DFT results

With DFT-r2SCAN, we obtain for AgCuIn4 [I422, no. 97] (+1% [001] uniaxial strain) a density of states within about 0.2 eV of the Fermi level of 0.377 states/eV per atom, an energy relative to the unstrained cell of 0.299 meV/atom and a uniaxial stress, positive in tension of 0.386 GPa. With revPBE+D3(BJ), we obtain for AuAg3 [P6_3/mmc, no. 194] a density of states within about 0.2 eV of the Fermi level of 0.295 states/eV per atom. With DFT-PBE, we obtain for MoNbAl6 [C2/m] a density of states within about 0.2 eV of the Fermi level of 0.410 states/eV per atom. Calculations on B2 TaRu with TPSS yield a density of states within about 0.2 eV of the Fermi level of 1.473 states/eV per atom and a mean Fermi velocity of 3.529 10⁵ m/s. Calculations on W2Mo [P-3m1, no. 164] ((0001)-plane biaxial strain: +1.5%) with revPBE yield a density of states within about 0.2 eV of the Fermi level of 0.503 states/eV per atom and a mean Fermi velocity of 7.590 10⁵ m/s. With DFT-r2SCAN, we obtain for SrCdOsO4 [I4mm, no. 107] a density of states within about 0.2 eV of the Fermi level of 0.382 states/eV per atom. With RPBE, we obtain for hexagonal BaVSe3 [P63/mmc] (no spin) a density of states within about 0.2 eV of the Fermi level of 0.968 states/eV per atom. Calculations on ThSi [P6_3/mmc, no. 194] with DFT-PBEsol yield a density of states within about 0.2 eV of the Fermi level of 0.408 states/eV per atom and a mean Fermi velocity of 2.698 10⁵ m/s. Calculations on Ru2NbVN4 [Cm] (+2.4% biaxial strain in the (001) plane) with RPBE yield a density of states within about 0.2 eV of the Fermi level of 0.567 states/eV per atom. Calculations on WSe3 [Pm-3m, no. 221] with DFT-r2SCAN yield a density of states within about 0.2 eV of the Fermi level of 0.702 states/eV per atom and an energy relative to the P4/ncc structure of 379.0 meV/atom. Calculations on PbLaV2O5 [P4/mmm, no. 123] with DFT-PBEsol yield a density of states within about 0.2 eV of the Fermi level of 0.574 states/eV per atom, a spin polarisation near the Fermi level of 46.81 % and a largest spin moment on one atom of 1.060 μB. With DFT-PBE, we obtain for Hf2ZrTiN4 [Pmm2] (+1% biaxial strain in the (001) plane) a density of states within about 0.2 eV of the Fermi level of 0.365 states/eV per atom, an energy relative to the unstrained cell of 3.455 meV/atom and a mean in-plane stress, positive in tension of 4.959 GPa. With DFT-PBEsol, we obtain for ZrW3TiC5 [R3m, no. 160] a density of states within about 0.2 eV of the Fermi level of 0.432 states/eV per atom. Calculations on L21 Co2FeAl (+0.5% [001] uniaxial strain) with PBE+rVV10L (remark: doubtful) yield a density of states within about 0.2 eV of the Fermi level of 0.255 states/eV per atom and a spin polarisation near the Fermi level of 69.44 %. Calculations on Ru7Pt [Im-3m, no. 229] (using the Ru7Co cell parameters) with DFT (LDA) yield a density of states within about 0.2 eV of the Fermi level of 1.981 states/eV per atom. With SCAN, we obtain for Si5C4Ge [I-4m2] (+1.5% uniaxial strain along [001]) a density of states within about 0.2 eV of the Fermi level of 0.140 states/eV per atom. Calculations on alpha-Sc ((10-10)-plane biaxial strain: +2.25%) with DFT-PBEsol yield a density of states within about 0.2 eV of the Fermi level of 2.042 states/eV per atom, a mean Fermi velocity of 2.273 10⁵ m/s, an energy relative to the unstrained cell of 8.664 meV/atom and a mean in-plane stress, positive in tension of 2.380 GPa. With DFT-r2SCAN, we obtain for Bi2RuAlO6 [R-3, no. 148] a density of states within about 0.2 eV of the Fermi level of 0.401 states/eV per atom, a spin polarisation near the Fermi level of -99.85 % and a largest spin moment on one atom of 0.764 μB. Calculations on AuPb2Sn2 [Ccc2, no. 37] ((001)-plane biaxial strain: +2%) with DFT (LDA) yield a density of states within about 0.2 eV of the Fermi level of 0.549 states/eV per atom. With DFT-PBEsol, we obtain for MgTiH3 [Cmcm, no. 63] a density of states within about 0.2 eV of the Fermi level of 0.335 states/eV per atom. With DFT-r2SCAN, we obtain for Mn2Fe2CoNi3 [P4mm, no. 99] a density of states within about 0.2 eV of the Fermi level of 0.583 states/eV per atom, a spin polarisation near the Fermi level of -51.11 % and a largest spin moment on one atom of 3.494 μB. With DFT (LDA), we obtain for CoSn2 [I4/mcm, no. 140] (+3% biaxial strain parallel to (001), zero out-of-plane strain) a density of states within about 0.2 eV of the Fermi level of 0.544 states/eV per atom. With SCAN, we obtain for InBAsSb [Pmm2] a density of states within about 0.2 eV of the Fermi level of 0.448 states/eV per atom and a mean Fermi velocity of 6.985 10⁵ m/s. With r2SCAN+SOC, we obtain for AuInSn2 [P-3m1, no. 164] a density of states within about 0.2 eV of the Fermi level of 0.326 states/eV per atom and a mean Fermi velocity of 9.252 10⁵ m/s.